Calculations on SbTaCl8 (space group P2) with PET-OMat-S+D3(BJ) (machine-learned potential) yield a heat of formation of -1.4 eV atom⁻¹.
Calculations on trigonal GeBi₃SbSe₇ (space group #156) with r²SCAN+rVV10 (remark: doubtful: it includes the strain energy of another functional's geometry) yield a heat of formation of -0.4 eV atom⁻¹.
Calculations on tetragonal RhAg₄ (space group #87) with GGA-PBE (remark: doubtful: it includes the strain energy of another functional's geometry) yield a heat of formation of 0.2 eV atom⁻¹.
With r²SCAN+SOC, we obtain for C15 ZrV2 (space group Fd-3m) a heat of formation of 0.1 eV atom⁻¹.
With PBE+U, we obtain for rhombohedral Sr₃MnPtO₆ (space group #167) a heat of formation of -2.5 eV atom⁻¹.
Calculations on orthorhombic In₄NAs₃ (space group #65) with PET-OMAD-S (machine-learned potential) yield a heat of formation of 0.2 eV atom⁻¹.
Calculations on hexagonal VSiC₂ (space group #186) with DFT-LDA (remark: doubtful: it includes the strain energy of another functional's geometry) yield a heat of formation of 0.1 eV atom⁻¹.
Calculations on hexagonal MoSnS₄ (space group #187) with PBE+D3(BJ) yield a heat of formation of -0.5 eV atom⁻¹.
With GGA-PBE, we obtain for orthorhombic Mn₃B (space group #63) (remark: doubtful) a heat of formation of -0.3 eV atom⁻¹.
Calculations on NaLiTaNbS6 (space group R3) with GGA-PBE yield a heat of formation of -0.9 eV atom⁻¹.
With optB88-vdW, we obtain for trigonal SnGe₅C₂ (space group #156) a heat of formation of 1.0 eV atom⁻¹.
With GGA-PBEsol, we obtain for Ti2CoCuSn2 (space group P3m1) a heat of formation of -0.4 eV atom⁻¹.
With GGA-PBE, we obtain for InSc2AlSe6 (space group R3) (remark: doubtful: it includes the strain energy of another functional's geometry) a heat of formation of -1.1 eV atom⁻¹.
Calculations on SrTiN2 (space group P-6m2) with SevenNet-l3i5 (machine-learned potential) yield a heat of formation of -0.4 eV atom⁻¹.
Calculations on rhombohedral PbSiGe₂ (space group #160) with DFT-LDA yield a heat of formation of 0.2 eV atom⁻¹.
With GGA-PBEsol, we obtain for trigonal B₃SbN₂As₂ (space group #156) a heat of formation of 0.2 eV atom⁻¹.
Calculations on orthorhombic Sr₃MgHF₇ (space group #38) with SevenNet-0 (machine-learned potential) yield a heat of formation of -3.3 eV atom⁻¹.
Calculations on SrSnF4 (space group R-3m) with MS2 (remark: doubtful: it includes the strain energy of another functional's geometry) yield a heat of formation of -3.1 eV atom⁻¹.
Calculations on HfSiW2O10 (space group Pmm2) with GGA-PBE (remark: doubtful: it includes the strain energy of another functional's geometry) yield a heat of formation of -2.4 eV atom⁻¹.
Calculations on tetragonal V₂HF (space group #115) with GGA-PBE yield a heat of formation of -0.6 eV atom⁻¹.
With r²SCAN+D3(BJ), we obtain for orthorhombic CaZn₂S₂Te (space group #44) (remark: doubtful: it includes the strain energy of another functional's geometry) a heat of formation of -1.1 eV atom⁻¹.
With GGA-PBE, we obtain for hexagonal W₂MoN₃ (space group #187) (remark: doubtful: it includes the strain energy of another functional's geometry) a heat of formation of -0.2 eV atom⁻¹.
Calculations on cubic Hf₃InN₄ (space group #221) with GGA-PBE yield a heat of formation of -1.2 eV atom⁻¹.
With GGA-PBE, we obtain for trigonal Ga₅AlN₃Sb₃ (space group #156) a heat of formation of -0.1 eV atom⁻¹.
With MACE-MPA-0 (machine-learned potential), we obtain for hexagonal Ni₄Bi₃Sb (space group #187) a heat of formation of -0.1 eV atom⁻¹.
With DFT-LDA, we obtain for rhombohedral ScNaH₂F₂ (space group #160) (remark: doubtful: it includes the strain energy of another functional's geometry) a heat of formation of -2.1 eV atom⁻¹.
With DFT-LDA, we obtain for GeSnO2 (space group Cmc21) a heat of formation of -1.4 eV atom⁻¹.
Calculations on La2O3 (space group P6/mmm) with GGA-PBEsol yield a heat of formation of -3.2 eV atom⁻¹. Experiment gives La2O3 (hexagonal, P-3m1) a formation enthalpy of -428.7 kcal/mol (298.15 K).
Calculations on CsCa2Nb3O10 (space group P4/mmm) with MACE-MPA-0 (machine-learned potential) yield a heat of formation of -2.9 eV atom⁻¹.
With SevenNet-l3i5 (machine-learned potential), we obtain for Ba3ZrNb2O9 (space group P4/mmm) a heat of formation of -2.9 eV atom⁻¹.
With GGA-PBEsol, we obtain for cubic Sr₂MgReO₆ (space group #225) (remark: doubtful) a heat of formation of -2.7 eV atom⁻¹.
Calculations on Ba2GdBiO6 (space group Fm-3m) with PBE+U yield a heat of formation of -2.8 eV atom⁻¹.